{"compound": "Ga3PSb2", "space_group": "No. 44", "method": "PET-MAD-S 1.6 (machine-learned potential)", "bulk modulus [GPa]": 56}
{"compound": "Cd6S5Te", "space_group": "No. 156", "method": "LAK", "remark": "doubtful: it includes the strain energy of another functional's geometry", "energy of formation [eV per atom]": -0.84}